{"formula": "hexagonal BN", "case": "complex formed by a magnesium atom occupying a boron lattice site and a silicon atom occupying a boron lattice site, at the measured lattice, charge +1, spin 1/2, about C1 symmetry, nucleus: N with 3 B at 1.43 to 1.45 Å, 2.39 Å from the atom with the most spin", "xc": "HSE06", "p-projected spin magnetization within the atom's PAW sphere [electrons]": 0.033}
{"formula": "monoclinic HfO2", "sg": "P2_1/c", "case": "complex formed by a lutetium atom occupying a hafnium lattice site and a tin atom occupying a hafnium lattice site, charge 0, spin 1/2, about C1 symmetry, nucleus: O with 3 Hf at 2.04 to 2.13 Å, 2.79 Å from the atom with the most spin", "xc": "HSE06", "p-projected spin magnetization within the atom's PAW sphere [electrons]": 0.018}
{"formula": "MgO", "sg": "Fm-3m", "case": "N on O's site next to Na on Mg's site, charge -1, spin 1/2, about C4v symmetry, nucleus: N with 5 Mg at 2.10 to 2.12 Å and 1 Na at 2.21 Å, part of the defect and with the most spin", "xc": "HSE06", "p-projected spin magnetization within the atom's PAW sphere [electrons]": 0.523}
{"formula": "monoclinic ZrO2", "case": "palladium atom occupying a zirconium lattice site, charge +1, spin 1/2, about C1 symmetry, nucleus: O with 1 Pd at 2.00 Å and 2 Zr at 2.36 to 2.39 Å, with the most spin", "xc": "HSE06", "remark": "a lower, rearranged state exists", "p-projected spin magnetization within the atom's PAW sphere [electrons]": 0.706}